DFT results

According to RPBE, interstitial O next to a vacancy of Si in CaSi2 (R-3m) (vacancy on the 6c Si site whose nearest neighbor is Si at 2.38 Å) (remark: not checked against measurements) has a formation energy relative to the most stable O site in the extreme Ca-rich limit, where a native defect has zero formation energy of 0.10 eV, a formation energy relative to the most stable O site in the extreme Si-rich limit, where a native defect has zero formation energy of 1.23 eV and a ΔE_f relative to the most stable O site (midpoint chemical potentials) of 0.67 eV.
According to RPBE, the complex formed by an O interstitial defect and an Al vacancy in zirconium trialuminide (Al3Zr) (Pm-3m) (remark: not checked against measurements; probably only metastable against splitting into two defects) has a formation energy relative to the most stable O site in the extreme Al-rich limit, where a native defect has zero formation energy of 1.15 eV, a formation energy relative to the most stable O site in the extreme Zr-rich limit, where a native defect has zero formation energy of 0.38 eV and a ΔE_f relative to the most stable O site (midpoint chemical potentials) of 0.57 eV.
At the DFT-PBEsol level, the complex formed by an O interstitial defect and an Al vacancy in niobium trialuminide (Al3Nb) (I4/mmm) (vacancy on the 4d Al site, D022 structure) (remark: not checked against measurements) shows a formation energy relative to the most stable O site in the extreme Al-rich limit, where a native defect has zero formation energy of 3.74 eV, a formation energy relative to the most stable O site in the extreme Nb-rich limit, where a native defect has zero formation energy of 0.88 eV and a ΔE_f relative to the most stable O site (midpoint chemical potentials) of 1.69 eV.